{"compound": "MgGa₂SnAs₄", "space_group": "I4̄2m", "system": "aluminum-for-magnesium substitution (Al_Mg), in the growth that favours it most", "method": "r2SCAN+rVV10 with HSE06 band edges", "formation energy (E_F = E_g/2) [eV]": -0.05}
{"compound": "AgZn₂GaSe₄", "space_group": "Pm", "system": "gallium vacancy (V_Ga), in the growth that favours it most", "method": "r2SCAN with HSE06 band edges", "remark": "further charges may be stable", "formation energy (E_F = E_g/2) [eV]": 0.61}
{"compound": "Sr₂MgAs₂", "space_group": "Cmc2₁", "system": "hydrogen interstitial (Hᵢ), in the growth that favours it most", "method": "r2SCAN+rVV10 with HSE06 band edges", "formation energy (E_F = E_g/2) [eV]": 1.25}
{"compound": "WSb2O6", "space_group": "P-1", "system": "interstitial H, in the growth that favours it most", "method": "r2SCAN with HSE06 band edges", "formation energy (E_F = E_g/2) [eV]": -0.10}
{"compound": "BaSrAg2Te2F2", "space_group": "P4mm", "system": "Te vacancy, site 1a at 0 0 0.81, in the growth that favours it most", "method": "r2SCAN with HSE06 band edges", "remark": "further charges may be stable", "formation energy (E_F = E_g/2) [eV]": 1.99}
{"compound": "HfS₂", "space_group": "P6₃/mmc", "system": "hydrogen interstitial (Hᵢ), in the growth that favours it most", "method": "r2SCAN+rVV10 with HSE06 band edges", "formation energy (E_F = E_g/2) [eV]": 0.73}
{"compound": "HgCdTe2", "space_group": "P-4m2", "system": "Cd vacancy, in the growth that favours it most", "method": "r2SCAN+rVV10 with HSE06 band edges", "formation energy (E_F = E_g/2) [eV]": 1.00}
{"compound": "Ca2Al2O5", "space_group": "Ima2", "system": "La on Ca's site, in the growth that favours it most", "method": "r2SCAN with HSE06 band edges", "remark": "further charges may be stable", "formation energy (E_F = E_g/2) [eV]": -0.28}